Calculated properties

DFT (r2SCAN) predicts that the Σ9 (111)/(-1-15)[1-10] asymmetric tilt grain boundary in fcc Ag has a shortest Ag-Ag distance of 2.77 Å.